Calculated properties

Task: estimate the optB88-vdW//r²SCAN+rVV10 result for the reaction Si(OH)(OtBu)3 → C12H27O4Si* + H* (by O-H scission; Si(OH)(OtBu)3 = tris(tert-butoxy)(hydroxy)silane) at a full inhibitor layer of butanethiol (bound by BuSH → C4H9S* + ½ H2; 6.1 per nm²) on bare Cu(111) (1.48 nm² cell) (remark: not checked against measurements; a structure isn't fully relaxed; a surface atom is drawn up, over an unknown barrier; an inhibitor lifts off the surface, over an unknown barrier; from a constrained structure, not a true saddle; includes a rearrangement of the surface).
Answer: apparent barrier (transition state vs. separated reactants) 3.20 eV, E<sub>TS</sub> − E<sub>IS</sub>, with the adsorbed state as initial state (IS) 4.03 eV and E<sub>TS</sub>(inhibited) − E<sub>TS</sub>(uninhibited), each at its best site 3.42 eV

Task: estimate the rev-vdW-DF2//r²SCAN+rVV10 result for the reaction C4H10O3P* + H2 → BuPO3H2 + H* at a full inhibitor layer of butylphosphonic acid (bound by BuPO3H2 → PC4H10O3* + ½ H2; 5.6 per nm²) on TiN(100) (clean surface) (1.78 nm² of surface per supercell) (remark: r2SCAN+rVV10 missed its lab check on layers' densities and losses; a higher saddle may lie on the way).
Answer: apparent barrier (transition state vs. separated reactants) 2.60 eV and maximum barrier from a local minimum on the reaction path 1.37 eV

Task: estimate the ωB97M-V//r²SCAN+rVV10 result for the reaction O-H* + Hf(NMe2)4 → O-Hf(NMe2)3* + HNMe2 (Hf(NMe2)4 = tetrakis(dimethylamido)hafnium) at a full inhibitor layer of dichlorodimethylsilane (bound by SiMe2Cl2 + H* → SiC2H6Cl* + HCl; 3.3 per nm²), less one molecule per cell, on a-HfO<sub>2</sub> with a surface OH coverage of 6.7 per nm² (1.19 nm² of surface per supercell) (remark: not checked against measurements; one patch of a glass that a learned potential made; the top may be a constrained point on the way into the layer).
Answer: apparent barrier (transition state vs. separated reactants) -0.54 eV, E<sub>TS</sub> − E<sub>IS</sub>, with the adsorbed state as initial state (IS) 0.34 eV and E<sub>TS</sub>(inhibited) − E<sub>TS</sub>(uninhibited), each at its best site 1.59 eV

Q: What does rev-vdW-DF2//r²SCAN+rVV10 give for the reaction MoF6 → MoF5* + F* at a full inhibitor layer of ethanol (bound by EtOH → C2H5O* + ½ H2; 6.7 per nm²), less one molecule per cell, on clean W(110) surface (1.48 nm² of surface per supercell) (remark: not checked against measurements; from a constrained structure, not a true saddle; the inhibitors move aside, over an unknown barrier; the reference layer relaxed to a lower form; the top may be a constrained point on the way into the layer)?
A: The apparent barrier (transition state vs. separated reactants) is -0.45 eV and the E<sub>TS</sub>(inhibited) − E<sub>TS</sub>(uninhibited), each at its best site is 2.16 eV.

Task: estimate the rev-vdW-DF2//r²SCAN+rVV10 result for the reaction [C6H5S]* + HfCp(NMe2)3 → NMe2* + [C6H5S]Hf(C5H5)(NMe2)2* (HfCp(NMe2)3 = (cyclopentadienyl)tris(dimethylamido)hafnium) at a full inhibitor layer of benzenethiol (bound by PhSH → C6H5S* + ½ H2; 1.9 per nm²) on bare Ru(0001) (1.57 nm² cell) (remark: not checked against measurements; an unconfirmed saddle).
Answer: apparent barrier (transition state vs. separated reactants) 1.49 eV and E<sub>TS</sub> − E<sub>IS</sub>, with the adsorbed state as initial state (IS) 2.25 eV